Crystal & Space group & System & Theory & Quadrupole coupling eQVzz/h of ¹⁷O [MHz] & Net spin on the atom (in its Voronoi cell) [electrons] \\
\hline
monoclinic hafnia & P2₁/c, No. 14 & La_Hf–Zr_Hf complex, charge +2, spin 3/2, about C1 symmetry, nucleus: O with 1 Zr at 2.05 Å, 1 Hf at 2.22 Å, 1 O at 2.31 Å and 1 La at 2.36 Å, 5.96 Å from the atom with the most spin & r2SCAN on HSE06 geometries & -7.93 & 0.469 \\